DFT results

Ag5Au2In5(SO4)12 in No. 2
functional: HSE06 hybrid DFT
remark: with spin-orbit coupling
decomposition energy (negative if stable): 21 meV/atom

MgZnO2 in P4/mmm
functional: r2SCAN meta-GGA
remark: no self-trapped carrier was found
EST(h⁺): 0.00 eV

Pb2BeSi2O7 in No. 136
functional: HSE06 hybrid DFT
calculated minimum direct energy gap: 4.77 eV

CaNdGa3O7 in No. 4
functional: derived from a search for surface states (r²SCAN)
remark: may differ on a face or cut of like energy; 4f levels left out
bulk bandgap retention at the surface with a semilocal functional: 59 %

KAg3Zn2Cl8 in No. 215
functional: HSE06 hybrid DFT
calculated minimum direct energy gap: 3.70 eV

Al39AsP40 in No. 8, (010) face
functional: r2SCAN meta-GGA
surface energy: 0.8 J/m^2

Ca2HgGa in No. 225, (110) face
functional: r2SCAN meta-GGA
remark: on (110), N next to Ca, H to Ga
energy of dissociatively adsorbed NH3 with adjacent fragments, using the r²SCAN functional: -1.14 eV

Sc4Nb4F27 in No. 139, (001) face
functional: r2SCAN meta-GGA
surface energy: 0.1 J/m^2

ordered MgTe0.08S0.92 in No. 71, (150) face
functional: r2SCAN meta-GGA
remark: perhaps lowered by a distortion
surface energy: 0.4 J/m^2

MgNi2Ga2 in No. 164, (11-20) face
functional: r2SCAN meta-GGA
remark: on (11−20), next to Ni
r2SCAN E_act for H2_ads dissociation: 0.02 eV
DFT-r2SCAN transition-state energy for bond cleavage in H2: -0.34 eV
energy of dissociatively adsorbed H2 with adjacent fragments, using the r²SCAN functional: -1.00 eV

ZrTaOs2 in Fm-3m, (331) surface
functional: r2SCAN meta-GGA
surface energy: 2.2 J/m^2

LaCu12Zn5AlGe5Se24 in No. 5
functional: HSE06 hybrid DFT
volume: 23 Å³ per atom

Zr5In7Ga5Sn3 in No. 22
functional: r2SCAN meta-GGA
net magnetic moment μ: 0.0 μB/atom

ordered InTe0.75Se0.25 in No. 13
functional: r²SCAN+rVV10
shear elastic modulus: 14 GPa
elastic modulus (E): 39 GPa

MgGa2N2 in No. 166
functional: r2SCAN meta-GGA
net magnetic moment μ: 0.0 μB/atom

Ca2ZnAl2GeSi2 in No. 156
functional: r2SCAN meta-GGA
shear elastic modulus: 41 GPa
elastic modulus (E): 101 GPa

AcCo2Si2 in No. 139
functional: r2SCAN meta-GGA
volume: 18 Å³ per atom

ordered Rb0.5K0.5Si in No. 195
functional: r²SCAN, harmonic
min. optical phonon freq. at Γ (DFT-r2SCAN, neg. if imag.): 31 cm^-1
highest q = 0 phonon frequency from the analytic part of the r2SCAN dynamical matrix: 494 cm^-1
ω_min at cell-doubling q-points (r2SCAN, negative if imaginary): 36 cm^-1
r²SCAN minimum phonon frequency (negative if imaginary, otherwise set to 0): 0 cm^-1
ω_max (r2SCAN): 494 cm^-1
r²SCAN mean phonon frequency: 159 cm^-1

AcNb3O9 in No. 33
functional: r2SCAN meta-GGA
mass density: 6.64 g/cm³
decomposition energy (negative if stable): -11 meV/atom
cohesive energy per atom: 6.87 eV per atom

BaB2S in No. 123
functional: r²SCAN+rVV10
shear elastic modulus: 42 GPa
elastic modulus (E): 106 GPa

Cr3B4 in No. 71, (141) face
functional: r2SCAN meta-GGA
E_vac − EF: 4.5 eV
experimental value: Cr3B4 (Immm): work function = 3.14 eV (298 K)

AgNb2O6 in No. 71
functional: r2SCAN meta-GGA
K0: 184 GPa

BiP7 in P213, (100) surface
functional: r2SCAN meta-GGA
surface energy: 0.2 J/m^2

pyrochlore Dy2Ti2O7, ion: Cu, by: interstitial, directions: 1
functional: a search for hops corrected in HSE06 (with a learned potential, which alone relaxed some or all structures)
HSE06 migration barrier of interstitial Cu along the lowest-energy path: 1.24 eV